the aqueous equilibrium [Hf(OH)4(H2O)2] + C3H7NO2 ⇌ [Hf(C3H6NO2)(OH)3(H2O)] + 2 H2O, ligand, in any protonation state: β-alaninate | PBE0-D3(BJ)/SMD//B3LYP-D4 with 12 explicit outer waters (remark: not checked against measurements, and ωB97M-V/SMD's mean absolute error on binding constants is 1.8 log units) | decimal logarithm of the equilibrium constant K at 25 °C 2.1
isolated neutral I–Re diatomic system, lowest electronic state found, relative to the separate atoms | scalar-relativistic MP2 (remark: not checked against measurements) | pair potential V(r) at r = 1.1 Å 208.8 eV
hydrogen-passivated Si0.5Ge0.5(100)-(2×1) surface with a single H on every dimer atom, SiHCl3 adsorbed, 1.22 nm² cell | transition-state theory on HSE06-D3(BJ)//r2SCAN+rVV10 (remark: not checked against measurements; one random arrangement of the alloy) | log10(k_des/s⁻¹) for molecular desorption at 150 °C 11.4 | log10(k_des/s⁻¹) for molecular desorption at 250 °C 12.3 | log10(k_des/s⁻¹) for molecular desorption at 350 °C 12.8
amorphous gallium-zinc oxide (1:2 Ga:Zn), O atom (bonded to 2 Ga and 1 Zn; to 3 Ga without the defect; 2.83 Å from the defect) at an O vacancy holding one H (charge +1; as H on metal; the missing O was bonded to 2 Ga and 2 Zn; nearest metals Ga at 1.7 Å, Zn at 2.5 Å, Zn at 2.7 Å, Zn at 3.4 Å and Ga at 3.6 Å) | LAK on r2SCAN geometries (remark: such values missed their lab check; a learned potential made the glass; includes a lasting rearrangement of the glass) | ¹⁷O C_Q 4.70 MHz
amorphous InGaZnO4 (cooled at 270 K/ps), O atom (bonded to 2 Ga and 1 Zn; 3.11 Å from the defect) at an O vacancy holding one H (charge +1; as H on metal; the missing O was bonded to 2 In and 2 Zn; nearest metals Zn at 1.8 Å, Zn at 1.8 Å, In at 2.6 Å, In at 2.7 Å and Ga at 2.8 Å) | HSE06 on r2SCAN geometries (remark: such values missed their lab check; a learned potential made the glass) | ¹⁷O C_Q 4.61 MHz
copper (Cu) (space group Fm-3m, cubic), random substitution of copper by phosphorus, 5.8 per 100 lattice sites | DFT (PBEsol) | minimum P–P nearest-neighbor distance 2.91 Å | shortest P–Cu distance 2.32 Å | minimum Cu–Cu nearest-neighbor distance 2.45 Å
gaseous Hf(CH3O)3(CH3) | ωB97X-D3(BJ) | dipole moment 1.91 D
gas-phase reaction TaCl4(OtBu) → TaCl3(OtBu) + Cl | ωB97M-V//PBE0-D3(BJ) | bond dissociation enthalpy (BDE) at 298 K 373.3 kJ mol⁻¹ | reaction Gibbs energy, ΔrG, at T = 298 K and p = 1 bar 328 kJ mol⁻¹ | reaction Gibbs energy, ΔrG, at T = 500 K and p = 1 bar 297 kJ mol⁻¹ | reaction Gibbs energy, ΔrG, at T = 700 K and p = 1 bar 266 kJ mol⁻¹
zinc blende aluminum phosphide, N on the P site, neutral | DFT (PBEsol) | interatomic separation r(N-Al) for the 4 Al atoms closest to N 2.01 Å | N–Al stretching force constant for the 4 nearest Al neighbors 3.7 eV/Å²
silicon carbide (SiC) (space group F-43m, cubic), non-dissociated screw dislocation, Burgers vector 1/2⟨110⟩, line along ⟨110⟩, core structure: shuffle set, in the middle of a six-membered ring, dipole array with cores 15 Å apart | r2SCAN meta-GGA (remark: the same calculation in HSE06 missed its lab check) | HOMO position above bulk Ev, bulk bandgap 1.72 eV 0.31 eV | lowest unoccupied state above the bulk valence band maximum, for a bulk band gap of 1.72 eV 1.66 eV
surface reaction C2H5_ads → CH3_ads + CH2_ads over W(110) | harmonic transition-state theory on optB88-vdW//rev-vdW-DF2 (remark: the same calculation in rev-vdW-DF2 missed its lab check on barriers) | log10 of the forward rate constant in s⁻¹ at 200 °C 2.6 | log10 of the forward rate constant in s⁻¹ at 300 °C 4.6 | log10 of the forward rate constant in s⁻¹ at 400 °C 6.1 | base-10 logarithm of the per-site reverse rate constant in s⁻¹ at 300 °C and unit coverages -1.7
Mg2Ni3P (space group R-3m, rhombohedral) | r2SCAN meta-GGA (remark: not checked against measurements) | Mg s-orbital share of the PDOS at EF 7 % | Mg-p fraction of the projected DOS at the Fermi energy 6 % | Ni s-orbital share of the PDOS at EF 10 % | Ni-p fraction of the projected DOS at the Fermi energy 11 % | PDOS_Ni-d(EF)/ΣPDOS(EF) 52 % | P s-orbital share of the PDOS at EF 3 %
gas-phase dissociative ionization e⁻ + GaMe2(OiPr) → GaMe2⁺ + OiPr + 2 e⁻ | B2GP-PLYP-D3(BJ)//ωB97X-D3(BJ) (remark: not checked against measurements) | minimum energy thermochemically required for the reaction at 0 K 10.10 eV
the gas-phase reaction Ru(dmbd)(CO)3 → Ru(CO)3 + dmbd, dmbd: 2,3-dimethylbutadiene | optB88-vdW//PBE0-D3(BJ) (remark: not checked against measurements) | ΔH_rxn at 298 K 257.5 kJ mol⁻¹
CH3C(CH2)OH(ads) on Ni(111) | rev-vdW-DF2 | ZPE change on adsorption -0.04 eV | net atoms-in-molecules (AIM) charge of the adsorbate -0.13 e | ΔΦ_ads at an area of 0.85 nm² per adsorbate -0.70 eV | largest harmonic frequency of the adsorbed species 3353 cm^-1
amorphous In-Ga-Zn-O (In:Ga:Zn = 4:2:3), O atom (bonded to 1 In, 1 Ga and 2 Zn at 1.97 to 2.15 Å), defect-free, quenched sample 2 | LAK on r2SCAN geometries (remark: such values missed their lab check; a learned potential made the glass) | ¹⁷O C_Q 3.74 MHz
amorphous In-Zn oxide (In:Zn = 1:5), Zn atom (neighbours O at 1.89, 2.02 and 2.07 Å; H at 1.58 Å; nearest metal Zn at 2.86 Å; 1.58 Å from the defect) at interstitial H (charge -1; as H on metal; nearest metals Zn at 1.6 Å, Zn at 1.9 Å, Zn at 2.4 Å, Zn at 2.4 Å and Zn at 2.9 Å) | LAK on r2SCAN geometries (remark: such values missed their lab check; a learned potential made the glass; usually not the lowest form at this charge) | nuclear quadrupole coupling constant C_Q of ⁶⁷Zn -20.7 MHz | η (EFG) 0.82
β-Si3N4(0001) with 6.0 OH/nm² and 6.0 NH/nm², acetic acid adsorbed, 1.50 nm² cell | optB88-vdW//r2SCAN+rVV10 (remark: not checked against measurements; the slab has a lower form) | ΔE_ads for the molecularly adsorbed state (negative = stable) -0.83 eV
bare Pt(111), MoO2Br2 adsorbed, 1.07 nm² cell | r2SCAN+rVV10 (remark: its electronic state is in doubt; the adsorbed molecule has a nearly broken bond) | ΔE_ads for the molecularly adsorbed state (negative = stable) -2.11 eV
niobium (Nb), substitutional Mn | RPBE (remark: the same calculation in PBEsol missed its lab check) | defect relaxation volume -7.6 Å^3 | rate of change of formation energy with (110) in-plane biaxial tensile strain 41 meV/% | strain coefficient of the formation energy for uniaxial stress along [100], tension positive 23 meV/%
amorphous In-Ga-Zn-O (In:Ga:Zn = 3:1:1), O atom (neighbours In at 2.24 Å (which has 6 O), In at 2.28 Å (5 O), In at 2.32 Å (6 O), Zn at 2.32 Å (5 O), In at 2.38 Å (6 O)), defect-free, quenched sample 3, 1 eV broadening, energy scale calibrated to ZnO's measured peak | r2SCAN with half a core hole (remark: such values missed their lab check; a learned potential made the glass) | onset energy of the oxygen K-edge NEXAFS spectrum at the 0.25 Mb level 531.09 eV | centroid energy of the O K-edge absorption spectrum between 528 and 548 eV 538.03 eV | X-ray absorption peak energy Ep (O K edge, 1st of 2 peaks) 532.9 eV | O K-edge absorption peak energy (2nd of 2 peaks) 538.8 eV
gaseous RuHCl2, name: dichlorohydridoruthenium | ωB97M-V//ωB97X-D3(BJ) | contribution of ruthenium 4d atomic orbitals to the molecular orbital holding the excess electron in the relaxed anion 79 % | contribution of chlorine 3p atomic orbitals to the molecular orbital holding the excess electron in the relaxed anion 12 % | contribution of ruthenium 5s atomic orbitals to the molecular orbital holding the excess electron in the relaxed anion 8 % | RMS radius of the excess-electron orbital in the relaxed anion 1.4 Å
perovskite SrTiO3, (111) film clamped to the lattice of SrIrO3, space group Cc | DFT (PBEsol) (remark: not checked against measurements; its symmetry isn't settled) | calculated band gap 2.1 eV
freestanding (001)-oriented ZrO2 thin film 5 cation layers thick, cut from the ferroelectric orthorhombic Pca2_1 phase, polar axis c, bare, faces named by its polarization as cut | PBEsol on r2SCAN+rVV10 geometries (remark: not checked against measurements; the film left that phase as it relaxed, and what it became depends on the search) | surface excess energy per unit area relative to the parent crystal, averaged over both sides 1.712 J/m² | energy with respect to the bulk monoclinic (P21/c) phase 622.6 meV per cation | vacuum level of the positively polarized surface relative to the negatively polarized surface -0.20 eV